First-principles data

Q: What does r²SCAN+rVV10 give for the band of the Ru-C stretch of CH bonded to two C and Ru (2 modes per cell) at the reacting site before the step O-Ru(EtCp)* + N2H4 → O-Ru(NHNH2)* + EtCpH (earlier: Ru(EtCp)(dmpd) binds at O-H and loses dmpd as Hdmpd; dmpd = 2,4-dimethylpentadienyl) on α-cristobalite SiO2(101) with a single-silanol density of 4.9 nm⁻² (cell covering 1.6 square nanometres) (remark: less sure, as it couples to atoms that were held)?
A: The share of the named motion in the band is 44 %.

Task: estimate the PBEsol ΔSCF on r²SCAN+rVV10 geometries result for a C atom (in C8H19N2OW; bonded to 3 H and C; one of 6 alike) of the adsorbed product of the step O-W(NtBu)2(NMe2)* + H2O → O-W(NtBu)2(OH)* + HNMe2 (earlier: W(NtBu)2(NMe2)2 binds at O-H and loses NMe2 as HNMe2) on hydroxylated (-111) face of monoclinic-phase HfO2 bearing 2.3 terminal and 2.3 bridging OH groups per square nanometer (areal coverage of 0.76 per square nanometer) (remark: its lab check passed, but had no case like this; the product may have lower forms).
Answer: core-level C 1s binding energy (from the vacuum level of the adsorbate-free surface, calibrated to one measured line) 289.77 eV

Q: What does RPBE at r²SCAN's lattice give for Ga substituting for Al complexed with N substituting for O in sapphire (Al2O3) (charge +4, C1 symmetry, local vibrational mode: the 2nd highest of 2, an asymmetric O-N-O stretch) (remark: its lab check passed, but had no case like this)?
A: The harmonic wavenumber is 900 cm-1.

Q: What does r²SCAN on HSE06 geometries give for B on Si's site next to Mg on Si's site in 4H-SiC (P63mc) (4H polytype, charge -2, spin 1/2, on the quasi-cubic site of Si and the quasi-cubic site of Si, about C1 symmetry, nucleus: B with 4 C at 1.67 to 1.78 Å, part of the defect, 1.67 Å from the atom with the most spin)?
A: The quadrupole coupling eQVzz/h of ¹¹B is -0.53 MHz and the net spin on the atom (in its Voronoi cell) is -0.010 electrons.

Q: What does r²SCAN-D4//ωB97X-D3(BJ) give for PtF6 + CH3CH2OH → Pt(CH3CH2O)F5 + HF (gas-phase protonolysis) (remark: the same calculation in ωB97M-V missed its lab check on transition metals' reaction enthalpies; strong spin-orbit coupling is left out)?
A: The reaction enthalpy at 298 K is -132.0 kJ/mol.

Task: estimate the r²SCAN+rVV10 result for Ag/Ir(111) (single adatom, 1.5% biaxial compression).
Answer: distance to the nearest Ir atom (at the easiest hop's saddle) 2.66 Å, height above the clean surface's outermost atom (at the easiest hop's saddle) 2.28 Å, Bader charge (at the easiest hop's saddle) 0.27 e and magnitude of its Hirshfeld spin moment (at the easiest hop's saddle) 0.00 μB

Task: estimate the RPBE on r²SCAN geometries result for migration of the Fe interstitial in Ta4N5 (#87) (remark: not checked against measurements; a lower path may be missing).
Answer: migration barrier (in all three dimensions) 4.25 eV and solution energy at the highest saddle (against bulk Fe) 6.46 eV

Task: estimate the r²SCAN on r²SCAN+rVV10 geometries result for intact adsorbed SiMe3(NHSiMe3) on AlN(10-10) (clean surface) (areal coverage of 0.59 per square nanometer) (remark: at best metastable, as a reacted form is lower).
Answer: shift of the vacuum level by the adsorbate (relative to the adsorbate-free surface) -1.03 eV

Task: estimate the r2SCAN meta-GGA result for Cu substituting for Hf in hafnon (HfSiO4) (μ_tot(q = -1) = 2 μB, μ_tot(q = -2) = 1 μB) (remark: from an extrapolated curve; such barriers missed their lab check, and real ones can be far lower).
Answer: classical capture barrier from the configuration-coordinate curves (hole capture at charge -2) 0.07 eV

Task: estimate the DFT (PBEsol) result for the band of the antisymmetric Mo-N stretch of N bonded to C and Mo (mixed with the C-N stretch of N bonded to C and Mo; rock of CH3 bonded to C; one mode per cell) at the reacting site after the step Si-H* + Mo(NtBu)2(NMe2)2 → Si-Mo(NtBu)2(NMe2)* + HNMe2 on H-saturated Si(100)-2×1 (two H per dimer, one on each Si) (cell covering 1.2 square nanometres) (remark: the product may have lower forms).
Answer: mean length of the stretching bonds 1.755 Å

Q: What does DD-PBE0 on HSE06 geometries give for C substituting for O complexed with Sr substituting for Hf in ordered Hf0.5Zr0.5O2 (#7) (polar orthorhombic, layer-by-layer Hf/Zr ordering on (001), defect charge +1, total spin 1/2, O site (nearest neighbors: 2 Hf + 2 Zr, avg. 2.19 Å), defect point group ≈ C1) (remark: this charge is never the stable one)?
A: The net spin on all the C atoms is 0.56 electrons, the net spin on all the Hf atoms is 0.06 electrons, the net spin on all the O atoms is 0.27 electrons, the net spin on all the Sr atoms is 0.00 electrons and the net spin on all the Zr atoms is 0.11 electrons.

Q: What does r²SCAN+rVV10//rev-vdW-DF2 give for the reaction MoCp2Cl2* + H* → MoCpCl2* + CpH* on Mo(110) (remark: this method puts whole depositions too far uphill)?
A: The reaction energy (each species adsorbed separately) is -2.43 eV.

Q: What does r2SCAN meta-GGA give for C substituting for O in B1 MgO (charge +4, C3v symmetry, local vibrational mode: the highest of 2) (remark: its lab check passed, but had no case like this)?
A: The isotope shift of the harmonic wavenumber (¹³C in place of ¹²C at the defect's C) is -27.5 cm-1.

Task: estimate the harmonic transition-state theory on r²SCAN+rVV10//rev-vdW-DF2 result for Si3H8* → SiH3SiH2SiH2* + H* on O-precovered, Si-terminated tetragonal WSi2(112) (12.9 O/nm²) (1.24 nm² of surface per periodic cell) (remark: the same calculation in rev-vdW-DF2 missed its lab check on clean surfaces' barriers; the surface itself rearranges; may include a further rebuilding of the surface).
Answer: log10 of the backward rate constant in s⁻¹ (300 °C, per site at unit coverages) -0.4 and log10 of the reaction probability per collision from the gas (300 °C, if the layer doesn't block it) -8.7

Task: estimate the LAK on r²SCAN+rVV10 geometries result for V-doped 2H-MoTe2 (P63/mmc) with 3.12% of Mo sites substituted (4.1×10²⁰ cm⁻³) (layered bulk, neutral dopants in a periodic supercell, undoped r2SCAN+rVV10 lattice parameters, without SOC) (remark: not checked against measurements).
Answer: share of the conduction band edge on V 2.1 % and spin splitting of the conduction band edge (minority minus majority) 0.006 eV

Q: What does ωB97M-V/SMD//B3LYP-D4 with 12 explicit outer waters give for [RuO2(C2H3O2)(OH)(H2O)]⁰(aq) (trigonal bipyramidal, triplet, ligand bound by 1 carboxyl O; ligand, in any protonation state: acetate)?
A: The total intrinsic atomic orbital charge on the outer waters is 0.20 e.